Relaxed structures from a DFT study of SiBr3 adsorbed on Mo/Si-terminated tetragonal MoSi2(110)

They can include metastable forms and reference structures, such as a clean host or a free molecule. Learned potentials proposed many of the starting structures, and made any amorphous part.

A slab (Br3Mo28Si57), relaxed in rev-vdW-DF2 with the first 42 atoms held:
88
Lattice="12.0174 0 0 -6.0044 10.4182 0 0 0 25" pbc="T T F"
Si 10.746 0.245 6
Mo 8.155 0.744 6
Si 5.564 1.243 6
Si 3.021 1.733 6
Mo 0.43 2.232 6
Si 9.857 2.732 6
Si 7.314 3.222 6
Mo 4.723 3.721 6
Si 2.132 4.22 6
Si -0.411 4.71 6
Mo -3.002 5.209 6
Si 6.424 5.708 6
Si 3.881 6.198 6
Mo 1.29 6.697 6
Si -1.301 7.197 6
Si -3.844 7.686 6
Mo 5.583 8.186 6
Si 2.992 8.685 6
Si 0.449 9.175 6
Mo -2.142 9.674 6
Si -4.733 10.173 6
Mo 0 0 8.274
Si 9.426 0.499 8.274
Si 6.884 0.989 8.274
Mo 4.293 1.488 8.274
Si 1.702 1.988 8.274
Si -0.841 2.477 8.274
Mo 8.585 2.977 8.274
Si 5.994 3.476 8.274
Si 3.451 3.966 8.274
Mo 0.86 4.465 8.274
Si -1.731 4.964 8.274
Si 7.744 5.454 8.274
Mo 5.153 5.953 8.274
Si 2.562 6.452 8.274
Si 0.019 6.942 8.274
Mo -2.572 7.441 8.274
Si 6.854 7.941 8.274
Si 4.312 8.431 8.274
Mo 1.721 8.93 8.274
Si -0.871 9.429 8.274
Si -3.413 9.919 8.274
Mo 8.153 0.728 10.539
Mo 0.426 2.227 10.512
Mo 4.721 3.704 10.532
Mo -2.999 5.235 10.549
Mo 1.302 6.699 10.512
Mo 5.583 8.183 10.522
Si 0.479 9.162 10.526
Mo -2.15 9.674 10.502
Si -4.754 10.173 10.54
Si 10.735 0.246 10.574
Si 5.567 1.253 10.573
Si 3.013 1.735 10.577
Si 9.852 2.735 10.574
Si 7.316 3.23 10.577
Si 2.133 4.213 10.565
Si -0.413 4.705 10.572
Si 6.427 5.705 10.584
Si 3.884 6.192 10.571
Si -1.294 7.2 10.557
Si -3.854 7.692 10.567
Si 3.007 8.675 10.582
Si -0.816 9.47 12.626
Mo 8.589 2.991 12.729
Mo 0.863 4.456 12.716
Mo 5.151 5.951 12.724
Si -3.487 9.91 12.731
Mo 5.998 10.406 12.713
Si 6.931 1.034 12.832
Mo 4.269 1.437 12.775
Si 1.653 1.983 12.817
Si -0.825 2.461 12.831
Si 3.476 3.976 12.843
Si 2.544 6.427 12.829
Si 0.029 6.873 12.775
Mo -2.5 7.543 12.795
Si 4.332 8.423 12.84
Mo 1.669 8.907 12.776
Si 9.375 0.498 12.871
Si 5.953 3.485 12.85
Si -1.756 4.97 12.872
Si 7.795 5.478 12.89
Si 6.822 7.939 12.868
Si -1.813 8.458 14.995
Br 4.027 0.571 15.356
Br 0.753 8.701 15.355
Br -2.319 7.861 17.115

A slab (Br3Mo28Si57), relaxed in rev-vdW-DF2 with the first 42 atoms held:
88
Lattice="12.0174 0 0 -6.0044 10.4182 0 0 0 25" pbc="T T F"
Si 10.746 0.245 6
Mo 8.155 0.744 6
Si 5.564 1.243 6
Si 3.021 1.733 6
Mo 0.43 2.232 6
Si 9.857 2.732 6
Si 7.314 3.222 6
Mo 4.723 3.721 6
Si 2.132 4.22 6
Si -0.411 4.71 6
Mo -3.002 5.209 6
Si 6.424 5.708 6
Si 3.881 6.198 6
Mo 1.29 6.697 6
Si -1.301 7.197 6
Si -3.844 7.686 6
Mo 5.583 8.186 6
Si 2.992 8.685 6
Si 0.449 9.175 6
Mo -2.142 9.674 6
Si -4.733 10.173 6
Mo 0 0 8.274
Si 9.426 0.499 8.274
Si 6.884 0.989 8.274
Mo 4.293 1.488 8.274
Si 1.702 1.988 8.274
Si -0.841 2.477 8.274
Mo 8.585 2.977 8.274
Si 5.994 3.476 8.274
Si 3.451 3.966 8.274
Mo 0.86 4.465 8.274
Si -1.731 4.964 8.274
Si 7.744 5.454 8.274
Mo 5.153 5.953 8.274
Si 2.562 6.452 8.274
Si 0.019 6.942 8.274
Mo -2.572 7.441 8.274
Si 6.854 7.941 8.274
Si 4.312 8.431 8.274
Mo 1.721 8.93 8.274
Si -0.871 9.429 8.274
Si -3.413 9.919 8.274
Si 10.756 0.242 10.533
Mo 8.135 0.746 10.497
Mo 0.436 2.224 10.525
Mo 4.727 3.716 10.515
Mo 9.016 5.198 10.53
Mo 1.294 6.714 10.53
Mo 5.593 8.188 10.523
Mo -2.146 9.676 10.531
Si 5.555 1.243 10.564
Si 3.017 1.734 10.581
Si 9.856 2.738 10.564
Si 7.307 3.224 10.574
Si 2.136 4.218 10.565
Si -0.406 4.719 10.565
Si 6.433 5.704 10.571
Si 3.885 6.189 10.567
Si -1.301 7.2 10.574
Si -3.845 7.685 10.582
Si 2.989 8.681 10.564
Si 0.44 9.176 10.575
Si -4.722 10.171 10.572
Si 9.404 0.505 12.636
Mo 4.289 1.483 12.726
Mo 0.871 4.476 12.715
Mo 5.163 5.934 12.717
Mo -2.569 7.449 12.728
Mo 11.91 0.018 12.785
Si 6.873 0.993 12.806
Si -0.787 2.531 12.794
Mo 8.629 2.94 12.775
Si 5.981 3.455 12.837
Si 3.481 3.952 12.827
Si -1.737 5.005 12.824
Si 2.551 6.426 12.82
Si 0.05 6.944 12.842
Si 4.346 8.359 12.787
Mo 1.777 8.951 12.779
Si -0.885 9.433 12.847
Si 1.663 1.993 12.876
Si 7.783 5.459 12.851
Si 6.825 7.943 12.879
Si -3.413 9.921 12.863
Si 10.823 0.237 15.016
Br 9.391 2.353 15.366
Br 2.693 9.222 15.361
Br 11.611 0.076 17.122

A slab (Br3Mo28Si57), relaxed in rev-vdW-DF2 with the first 42 atoms held:
88
Lattice="12.0174 0 0 -6.0044 10.4182 0 0 0 25" pbc="T T F"
Si 10.746 0.245 6
Mo 8.155 0.744 6
Si 5.564 1.243 6
Si 3.021 1.733 6
Mo 0.43 2.232 6
Si 9.857 2.732 6
Si 7.314 3.222 6
Mo 4.723 3.721 6
Si 2.132 4.22 6
Si -0.411 4.71 6
Mo -3.002 5.209 6
Si 6.424 5.708 6
Si 3.881 6.198 6
Mo 1.29 6.697 6
Si -1.301 7.197 6
Si -3.844 7.686 6
Mo 5.583 8.186 6
Si 2.992 8.685 6
Si 0.449 9.175 6
Mo -2.142 9.674 6
Si -4.733 10.173 6
Mo 0 0 8.274
Si 9.426 0.499 8.274
Si 6.884 0.989 8.274
Mo 4.293 1.488 8.274
Si 1.702 1.988 8.274
Si -0.841 2.477 8.274
Mo 8.585 2.977 8.274
Si 5.994 3.476 8.274
Si 3.451 3.966 8.274
Mo 0.86 4.465 8.274
Si -1.731 4.964 8.274
Si 7.744 5.454 8.274
Mo 5.153 5.953 8.274
Si 2.562 6.452 8.274
Si 0.019 6.942 8.274
Mo -2.572 7.441 8.274
Si 6.854 7.941 8.274
Si 4.312 8.431 8.274
Mo 1.721 8.93 8.274
Si -0.871 9.429 8.274
Si -3.413 9.919 8.274
Mo 8.149 0.743 10.514
Si 3.041 1.727 10.537
Mo 0.431 2.234 10.511
Si 9.835 2.733 10.536
Mo 4.723 3.721 10.523
Mo 9.013 5.208 10.518
Mo 1.288 6.679 10.533
Mo 5.586 8.207 10.545
Mo -2.136 9.669 10.512
Si 10.732 0.251 10.561
Si 5.571 1.239 10.569
Si 7.304 3.224 10.57
Si 2.136 4.22 10.582
Si -0.414 4.709 10.581
Si 6.422 5.717 10.577
Si 3.884 6.203 10.577
Si -1.3 7.192 10.572
Si -3.845 7.688 10.583
Si 2.993 8.681 10.58
Si 0.451 9.166 10.568
Si -4.717 10.174 10.561
Mo 4.294 1.475 12.713
Si 1.761 1.962 12.714
Si -0.909 2.477 12.715
Mo 8.575 2.965 12.712
Mo 5.156 5.969 12.732
Mo -2.567 7.437 12.729
Mo 1.716 8.919 12.724
Mo 0.016 0.083 12.756
Si 9.383 0.492 12.843
Si 6.911 0.978 12.831
Si 5.958 3.483 12.844
Si 3.5 3.97 12.833
Mo 0.848 4.405 12.782
Si -1.776 4.968 12.825
Si 7.766 5.449 12.836
Si 2.527 6.452 12.841
Si 0.046 6.928 12.842
Si -0.884 9.424 12.823
Si -3.373 9.901 12.839
Si 6.823 7.974 12.88
Si 4.357 8.449 12.881
Si 0.163 0.872 15.089
Br 0.669 3.499 15.336
Br 1.887 0.27 16.452
Br 10.364 0.945 16.461

A slab (Br3Mo28Si57), relaxed in rev-vdW-DF2 with the first 42 atoms held:
88
Lattice="12.0174 0 0 -6.0044 10.4182 0 0 0 25" pbc="T T F"
Si 10.746 0.245 6
Mo 8.155 0.744 6
Si 5.564 1.243 6
Si 3.021 1.733 6
Mo 0.43 2.232 6
Si 9.857 2.732 6
Si 7.314 3.222 6
Mo 4.723 3.721 6
Si 2.132 4.22 6
Si -0.411 4.71 6
Mo -3.002 5.209 6
Si 6.424 5.708 6
Si 3.881 6.198 6
Mo 1.29 6.697 6
Si -1.301 7.197 6
Si -3.844 7.686 6
Mo 5.583 8.186 6
Si 2.992 8.685 6
Si 0.449 9.175 6
Mo -2.142 9.674 6
Si -4.733 10.173 6
Mo 0 0 8.274
Si 9.426 0.499 8.274
Si 6.884 0.989 8.274
Mo 4.293 1.488 8.274
Si 1.702 1.988 8.274
Si -0.841 2.477 8.274
Mo 8.585 2.977 8.274
Si 5.994 3.476 8.274
Si 3.451 3.966 8.274
Mo 0.86 4.465 8.274
Si -1.731 4.964 8.274
Si 7.744 5.454 8.274
Mo 5.153 5.953 8.274
Si 2.562 6.452 8.274
Si 0.019 6.942 8.274
Mo -2.572 7.441 8.274
Si 6.854 7.941 8.274
Si 4.312 8.431 8.274
Mo 1.721 8.93 8.274
Si -0.871 9.429 8.274
Si -3.413 9.919 8.274
Mo 8.151 0.742 10.507
Mo 0.427 2.222 10.523
Mo 4.724 3.735 10.524
Mo -2.998 5.221 10.522
Mo 1.288 6.7 10.513
Mo -2.144 9.66 10.521
Si 10.741 0.246 10.58
Si 5.565 1.246 10.558
Si 3.021 1.738 10.558
Si 9.856 2.73 10.562
Si 7.311 3.219 10.564
Si 2.131 4.22 10.563
Si -0.413 4.709 10.562
Si 6.422 5.702 10.574
Si 3.875 6.198 10.581
Si -1.291 7.195 10.577
Si -3.829 7.685 10.567
Mo 5.583 8.185 10.565
Si 2.981 8.687 10.558
Si 0.443 9.177 10.565
Si -4.731 10.179 10.575
Mo 4.294 1.494 12.701
Mo 8.587 2.974 12.71
Mo 0.855 4.46 12.71
Mo 1.711 8.936 12.717
Mo -0.007 0.022 12.79
Si 9.385 0.509 12.812
Si 6.903 0.99 12.823
Si 1.688 2.014 12.822
Si -0.824 2.504 12.813
Si 5.968 3.45 12.823
Si 3.461 3.939 12.814
Si -1.752 4.942 12.82
Si 7.772 5.416 12.798
Mo 5.136 5.937 12.792
Si 2.511 6.45 12.823
Si 0.055 6.939 12.829
Mo -2.566 7.442 12.792
Si 6.868 7.931 12.812
Si 4.263 8.441 12.793
Si -0.89 9.461 12.819
Si -3.369 9.955 12.802
Si 6.767 7.944 15.205
Br 5.111 6.03 15.487
Br -2.612 7.472 15.48
Br 5.94 10.336 15.48

A slab (Br3Mo28Si57), relaxed in rev-vdW-DF2 with the first 42 atoms held:
88
Lattice="12.0174 0 0 -6.0044 10.4182 0 0 0 25" pbc="T T F"
Si 10.746 0.245 6
Mo 8.155 0.744 6
Si 5.564 1.243 6
Si 3.021 1.733 6
Mo 0.43 2.232 6
Si 9.857 2.732 6
Si 7.314 3.222 6
Mo 4.723 3.721 6
Si 2.132 4.22 6
Si -0.411 4.71 6
Mo -3.002 5.209 6
Si 6.424 5.708 6
Si 3.881 6.198 6
Mo 1.29 6.697 6
Si -1.301 7.197 6
Si -3.844 7.686 6
Mo 5.583 8.186 6
Si 2.992 8.685 6
Si 0.449 9.175 6
Mo -2.142 9.674 6
Si -4.733 10.173 6
Mo 0 0 8.274
Si 9.426 0.499 8.274
Si 6.884 0.989 8.274
Mo 4.293 1.488 8.274
Si 1.702 1.988 8.274
Si -0.841 2.477 8.274
Mo 8.585 2.977 8.274
Si 5.994 3.476 8.274
Si 3.451 3.966 8.274
Mo 0.86 4.465 8.274
Si -1.731 4.964 8.274
Si 7.744 5.454 8.274
Mo 5.153 5.953 8.274
Si 2.562 6.452 8.274
Si 0.019 6.942 8.274
Mo -2.572 7.441 8.274
Si 6.854 7.941 8.274
Si 4.312 8.431 8.274
Mo 1.721 8.93 8.274
Si -0.871 9.429 8.274
Si -3.413 9.919 8.274
Mo 8.152 0.724 10.545
Mo 0.433 2.251 10.533
Mo 4.725 3.722 10.518
Mo -3.002 5.21 10.523
Si 3.903 6.197 10.536
Mo 1.29 6.697 10.511
Si -1.32 7.203 10.536
Mo 5.589 8.188 10.514
Mo -2.148 9.679 10.512
Si 10.745 0.25 10.58
Si 5.565 1.243 10.582
Si 3.02 1.738 10.572
Si 9.855 2.727 10.577
Si 7.316 3.213 10.577
Si 2.135 4.221 10.581
Si -0.415 4.71 10.582
Si 6.434 5.706 10.57
Si -3.851 7.691 10.569
Si 3.006 8.679 10.562
Si 0.434 9.174 10.561
Si -4.734 10.182 10.568
Mo 0.005 0.011 12.724
Mo 4.288 1.494 12.729
Mo 8.582 2.962 12.732
Mo 5.164 5.965 12.712
Si 2.63 6.454 12.714
Si -0.04 6.968 12.713
Mo -2.574 7.456 12.713
Si 1.674 2.002 12.842
Si -0.806 2.479 12.842
Si 5.972 3.481 12.836
Si 3.496 3.962 12.825
Mo 0.873 4.526 12.781
Si -1.778 4.961 12.834
Si 7.78 5.448 12.844
Si 6.827 7.952 12.831
Si 4.355 8.438 12.843
Mo 1.704 8.847 12.756
Si -0.91 9.448 12.838
Si -3.399 9.925 12.823
Si 9.381 0.481 12.881
Si 6.915 0.956 12.88
Si 1.55 8.055 15.092
Br 1.064 5.434 15.338
Br -0.191 8.653 16.436
Br 3.355 8.009 16.477
